Task: estimate the r²SCAN result for Ba2P (space group Fd-3m, No. 227).
Answer: volume 50 A^3/atom